DFT results

Q: What does r²SCAN give for the (0 1 0) face of Li₄MgHg [P2₁/m]?
A: The work function φ is 3.53 eV.

Task: estimate the r²SCAN result for AsN₉ [P2₁/c].
Answer: modulus of rigidity (G) 6 GPa and elastic modulus (E) 14 GPa

Q: What does HSE give for Cs₆OCl₄ [R3̄c]?
A: The calculated minimum direct band gap is 3.36 eV.

Q: What does r²SCAN give for a neutral Mg vacancy in Mg₂CdTe₃ [Cc]?
A: The change in net magnetic moment per vacancy is 0.00 Bohr magnetons.

Task: estimate the r²SCAN result for cubic zinc monosulfide.
Answer: (001) surface energy (lowest-energy termination) 0.796 J/m2

Q: What does r²SCAN give for 27R-carborundum?
A: The bulk modulus B0 is 228 GPa.
As measured, SiC (phase not stated) has a bulk modulus of 220 GPa (approximate).

Task: estimate the r²SCAN+U result for MgMo₂O₅ [Cmcm].
Answer: largest local moment 1.01 Bohr magnetons, μ_0M_s 0.00 T and E(lowest non-FM order) − E(FM) -34 meV per magnetic atom

Q: What does B3LYP give for MgZn₂As₂ [P3̄m1]?
A: The volume is 20.1 A^3/atom.

Q: What does r²SCANh give for Cd₈Be₈O₁₅S [C2]?
A: The calculated Eg is 2.31 eV.

Task: estimate the r²SCAN result for the (101̄1) face of beta-lanthanum scandium borate.
Answer: semi-local DFT electron affinity (EA) 1.96 eV and ionization energy (IE) calculated with a semilocal XC functional 6.87 eV

Task: estimate the r²SCAN result for the (0001) face of CaNi₆Si₄ [P6̄m2] (spin-paired calculation).
Answer: specific surface energy 1.76 J/m2

Task: estimate the PET-MAD, on structures that it relaxed and DFT didn't result for the (112̄1) face of ScMnSi [P6̄2m] (remark: on the MnSi side of (11−21), with the saddle 0.12 eV below the gas).
Answer: CH₄ dissociation barrier starting from the gas-phase molecule, with energies and relaxed structures from a machine-learned interatomic potential 0.00 eV

Task: estimate the r²SCAN+rVV10 result for a neutral Se vacancy in CsPrHgSe3 [Cmcm] (remark: 4f moments left out).
Answer: change in net magnetic moment per vacancy 0.00 Bohr magnetons

Q: What does r²SCAN give for SrPdCu [Pnma]?
A: The volume is 21.1 A^3/atom.

Task: estimate the HSE result for La₃BeAlS₇ [P6₃].
Answer: calculated minimum direct band gap 3.27 eV and calculated Eg (with SOC) 2.99 eV

Task: estimate the r²SCAN result for calcium ferrite-type strontium indium oxide.
Answer: crystal density 6.81 g/cm3, ΔE vs. competing phases -65 meV atom⁻¹ and cohesive energy 4.81 eV/atom